Simulation summary

SrSnS2F in P4/nmm was studied in SCAN+rVV10, where its density of states within about 0.4 eV of the Fermi energy equals 0.172 states/eV per atom.
Within HSE06 hybrid DFT, the point defect Bi(Mg) in Mg2Sc3MnS8 in R-3m (1 in every 4 substituted) is found to have a density of states within about 0.4 eV of the Fermi energy of 0.109 states/eV per atom, a spin polarisation in the vicinity of the Fermi level of 94.65 %, a net spin magnetisation per cell of 9 Bohr magnetons and a largest atomic spin magnetic moment of 4.503 Bohr magnetons.
Within r²SCAN+SOC, the point defect Vac(U)^{×} in uraninite (UO2) (calculated in a cell of 24 atoms) (remark: doubtful) is found to have a density of states within about 0.4 eV of the Fermi energy of 0.565 states/eV per atom.
Within r2SCAN meta-GGA, the point defect Co(Hf)^{×} (12-fold site) in Hf3Co4Ge4 in Immm (calculated in a cell of 33 atoms) is found to have a density of states within about 0.4 eV of the Fermi energy of 0.579 states/eV per atom, a spin polarisation in the vicinity of the Fermi level of -21.42 %, a net spin magnetisation per cell of 11.78 Bohr magnetons and a largest atomic spin magnetic moment of 1.870 Bohr magnetons.
Within HSE06 hybrid DFT, the point defect Pd(Ir) in Sc4Ir2In in R-3m (1 in every 8 substituted) is found to have a density of states within about 0.4 eV of the Fermi energy of 0.418 states/eV per atom.
TaW5Mo2 in I4/mmm was studied in r²SCAN-L, where its density of states within about 0.4 eV of the Fermi energy equals 0.436 states/eV per atom.
Within DFT (PBEsol), the point defect Vac(O)^{×} (next to 2 Pt and 1 Ru) in RuPtO4 in P21/c (calculated in a cell of 24 atoms) is found to have a density of states within about 0.4 eV of the Fermi energy of 0.524 states/eV per atom.
The point defect N(C) (site 2 of 4) in Hf5Ti2C7 in C2/m (1 in every 21 substituted) was studied in r2SCAN meta-GGA, where its density of states within about 0.4 eV of the Fermi energy equals 0.124 states/eV per atom.
The point defect Vac(In)^{×} (6-fold site) in CsIn3 in F222 (calculated in a cell of 24 atoms) was studied in DFT (PBEsol) (remark: doubtful: a label or description may not fit the structure that was computed), where its density of states within about 0.4 eV of the Fermi energy equals 0.377 states/eV per atom.
The point defect Sc(Y) in YNiAl5 in P4/mmm (1 in every 4 substituted) was studied in TM, where its density of states within about 0.4 eV of the Fermi energy equals 0.334 states/eV per atom.
PbCdSn2Te4 in Imma was studied in DFT-LDA (remark: doubtful), where its density of states within about 0.4 eV of the Fermi energy equals 0.190 states/eV per atom.
Within r2SCAN meta-GGA, Nb2CrIr9 in P4/mmm is found to have a density of states within about 0.4 eV of the Fermi energy of 0.596 states/eV per atom, a spin polarisation in the vicinity of the Fermi level of 31.11 % and a largest atomic spin magnetic moment of 2.498 Bohr magnetons.